Computed values

## LiCaCl3 (space group Cmc21), +1.12% [001]/[010] shear strain
r²SCAN+D3(BJ) results
energy difference ΔE with respect to the unstrained lattice: 0.179 meV atom⁻¹
shear stress σ_s: 0.180 GPa

## Nb2VPd12 (space group I4/m)
SevenNet-0 (machine-learned potential) results
remark: without LO-TO splitting
maximum zone-center phonon frequency (no LO-TO splitting): 190 cm-1

## AgGaTe2 (space group I-42d), uniaxial strain ε = +1% along [110]
DFT (PBEsol) results
energy difference ΔE with respect to the unstrained lattice: 0.451 meV atom⁻¹
uniaxial tensile stress (negative in compression): 0.501 GPa

## NiTa2Ge2 (space group C2/m)
DFT (r2SCAN) results
avg. 1NN shell distance (Ta site): 2.803 Å

## Hf3TaN (space group Pm-3m)
DFT (r2SCAN) results
near-Fermi-level density of states (DOS, window half-width ≈ 0.2 eV): 0.505 states/eV per atom

## SrScS2 (space group R-3m)
HSE12s results
mean atomic volume: 21.5 Å³/atom

## VMoB2 (space group Cm)
PET-OMat-S (machine-learned potential) results
G_VRH: 198.9 GPa
VRH Young's modulus: 482.8 GPa
largest normal-mode wavenumber at the simulation cell's Brillouin-zone center: 732.9 cm-1
energy relative to the Amm2 ordering: 11.24 meV atom⁻¹
isotropic Poisson ratio (VRH): 0.213
longitudinal sound velocity v_l (polycrystalline): 8.731 km/s

## TiAg6Al5 (space group Cmmm)
PET-OMat-S (machine-learned potential) results
lowest zone-centre optic mode frequency (negative when imaginary): 47.98 cm-1

## MnIrCoSn (space group F-43m)
WC results
near-Fermi-level density of states (DOS, window half-width ≈ 0.2 eV): 0.269 states/eV per atom
mean magnitude of the group velocity on the Fermi surface: 6.124 10⁵ m/s
DOS spin polarization near E_F: 90.47 %
largest local magnetic moment (spin contribution): 3.306 μB

## Cu2GeSe3 (space group Cc), +1.2% [100]/[010] shear strain
PET-OMat-S (machine-learned potential) results
energy difference ΔE with respect to the unstrained lattice: 0.275 meV atom⁻¹
shear stress σ_s: 0.332 GPa

## Sc3As2Te (space group P63/mmc)
PET-OMat-S (machine-learned potential) results
mean atomic volume: 22.2 Å³/atom

## Ba2ZnO2Cl2 (space group C2/m)
DFT (r2SCAN) results
formation energy per atom: -2.56 eV per atom

## HfMnRhCo (space group F-43m)
OFR2 results
mean atomic volume: 14.4 Å³/atom

## CdSiN2 (space group I-42d)
DFT (PBEsol) results
electron band mass: 0.30 m_0

## RbCd4Bi3 (space group P4/mmm)
DFT (PBEsol) results
remark: doubtful
near-Fermi-level density of states (DOS, window half-width ≈ 0.2 eV): 0.205 states/eV per atom

## ordered Ga0.2Al0.8P0.4Sb0.5As0.1 (space group C2), under biaxial strain of +2% in the (001) plane
M06 results
calculated smallest valence-to-conduction band gap at the same k-point: 1.770 eV

## C48H20I4 (space group P-1)
PET-MAD-S 1.6+D3(BJ) (machine-learned potential) results
formation energy per atom: 0.03 eV per atom

## Ir3Pd5 (space group P4/mmm)
PET-MAD-S 1.6 (machine-learned potential) results
formation energy per atom: 0.16 eV per atom

## CdRuNi2C (space group P4/mmm), uniaxial strain ε = +4.5% along [100]
MACE-MPA-0 (machine-learned potential) results
mean atomic volume: 12.5 Å³/atom

## Rb2Pt3S4 (space group Fmmm), under biaxial strain of -1% in the (001) plane
DFT (PBEsol) results
remark: doubtful
electron band mass: 0.83 m_0

## MgTiF6 (space group Fm-3m)
LDA+U results
remark: doubtful
electron band mass: 2.14 m_0

## Sr2LaMn2O7 (space group I4mm), nonmagnetic calculation
DFT (r2SCAN) results
unit-cell parameter a: 3.744 Å
lattice constant c: 20.41 Å
density: 6.222 g cm⁻³
mean nearest-neighbor separation: 2.072 Å

## Bi3SbS3 (space group P21/m), +2% (100) biaxial strain, out-of-plane dimension fixed
hybrid DFT (HSE06) results
calculated smallest valence-to-conduction band gap at the same k-point: 1.031 eV

## C5FeO5 (space group C2/c)
r²SCAN+D3(BJ) results
d_min(O–first shell): 1.140 Å
longest O–neighbour distance in the first coordination sphere: 1.145 Å